DFT results

r2SCAN-D4//ωB97X-D3(BJ) predicts that gaseous WCl5(NHMe2)⁻ (triplet, anion of: pentachloro(dimethylamine)tungsten) (remark: the singlet is spin-contaminated, so the true gap is probably about twice this) has a ΔE_elec(singlet − triplet) of 0.33 eV.
B2GP-PLYP-D3(BJ)//ωB97X-D3(BJ) predicts that gaseous Ir(MeCp)(CO) (name: carbonyl(methylcyclopentadienyl)iridium) (remark: the singlet is spin-contaminated, so the true gap may differ much; a ground state's spin is unsure) has a ΔE_elec(singlet − triplet) of 0.00 eV.
r2SCAN-D4//ωB97X-D3(BJ) predicts that gaseous ReF6⁻ (triplet, anion of: rhenium hexafluoride) (remark: the singlet is spin-contaminated, so the true gap is probably about twice this) has a ΔE_elec(singlet − triplet) of 0.35 eV.
ωB97M-V//ωB97X-D3(BJ) predicts that gaseous TaCl(OEt)⁺ (triplet, cation of: chloro(ethoxo)tantalum) (remark: the singlet is spin-contaminated, so the true gap is probably about twice this; a ground state's spin is unsure) has a ΔE_elec(singlet − triplet) of 0.07 eV.
B2GP-PLYP-D3(BJ)//ωB97X-D3(BJ) gives gaseous RhF4⁻ (triplet, anion of: rhodium tetrafluoride) (remark: the singlet is spin-contaminated, so the true gap is probably about twice this) a ΔE_elec(singlet − triplet) of 0.53 eV.
ωB97M-V//ωB97X-D3(BJ) predicts that gaseous RhCl2⁻ (triplet, anion of: rhodium dichloride) (remark: the singlet is spin-contaminated, so the true gap is probably about twice this) has a ΔE_elec(singlet − triplet) of 0.41 eV.
r2SCAN-D4//ωB97X-D3(BJ) gives gaseous Ru(NMe2)⁻ (triplet, anion of: (dimethylamido)ruthenium) (remark: the singlet is spin-contaminated, so the true gap is probably about twice this) a ΔE_elec(singlet − triplet) of 0.33 eV.
B2GP-PLYP-D3(BJ)//ωB97X-D3(BJ) gives gaseous TiHF (name: fluorohydridotitanium) (remark: the singlet is spin-contaminated, so the true gap is probably about twice this) a ΔE_elec(singlet − triplet) of 0.42 eV.
B2GP-PLYP-D3(BJ)//ωB97X-D3(BJ) predicts that gaseous ZrEtCl (name: chloro(ethyl)zirconium) (remark: the singlet is spin-contaminated, so the true gap may differ much; a ground state's spin is unsure) has a ΔE_elec(singlet − triplet) of 0.11 eV.
ωB97M-V//ωB97X-D3(BJ) predicts that gaseous CN⁺ (triplet, cation of: cyano radical) (remark: the singlet is spin-contaminated, so the true gap is probably about twice this) has a ΔE_elec(singlet − triplet) of 0.38 eV.
r2SCAN-D4//ωB97X-D3(BJ) predicts that gaseous MoCl2(NCMe) (name: (acetonitrile)dichloromolybdenum) (remark: the singlet is spin-contaminated, so the true gap is probably about twice this) has a ΔE_elec(singlet − triplet) of 0.25 eV.
PBE0-D3(BJ)//ωB97X-D3(BJ) predicts that gaseous WOI⁺ (triplet, cation of: iodooxotungsten) (remark: the singlet is spin-contaminated, so the true gap is probably about twice this) has a ΔE_elec(singlet − triplet) of 0.34 eV.
r2SCAN-D4//ωB97X-D3(BJ) gives gaseous ZrF(OH) (name: fluoro(hydroxo)zirconium) (remark: the singlet is spin-contaminated, so the true gap may differ much; a ground state's spin is unsure) a ΔE_elec(singlet − triplet) of 0.10 eV.
r2SCAN-D4//ωB97X-D3(BJ) predicts that gaseous Mo(EtCp)(NO) (name: (ethylcyclopentadienyl)(nitrosyl)molybdenum) (remark: a ground state's spin is unsure) has a ΔE_elec(singlet − triplet) of 0.09 eV and an electronic energy of the quintet relative to the triplet of 0.48 eV.
ωB97M-V//ωB97X-D3(BJ) predicts that gaseous MoOCl(NH2) (name: amidochlorooxomolybdenum) (remark: the singlet is spin-contaminated, so the true gap may differ much; a ground state's spin is unsure) has a ΔE_elec(singlet − triplet) of 0.10 eV.
r2SCAN-D4//ωB97X-D3(BJ) gives gaseous Ga(OH2)⁻ (triplet, in loosely held pieces, anion of: aquagallium) (remark: the singlet is spin-contaminated, so the true gap is probably about twice this) a ΔE_elec(singlet − triplet) of 0.10 eV.
PBE0-D3(BJ)//ωB97X-D3(BJ) predicts that gaseous MoHCl2⁺ (triplet, cation of: dichlorohydridomolybdenum) (remark: the singlet is spin-contaminated, so the true gap is probably about twice this) has a ΔE_elec(singlet − triplet) of 0.31 eV.
B2GP-PLYP-D3(BJ)//ωB97X-D3(BJ) gives gaseous TiFCl2⁻ (triplet, anion of: dichlorofluorotitanium) (remark: the singlet is spin-contaminated, so the true gap may differ much) a ΔE_elec(singlet − triplet) of 0.26 eV.
PBE0-D3(BJ)//ωB97X-D3(BJ) gives gaseous CrOBr⁺ (triplet, cation of: bromooxochromium) (remark: the singlet is spin-contaminated, so the true gap is probably about twice this; a ground state's spin is unsure) a ΔE_elec(singlet − triplet) of 0.45 eV.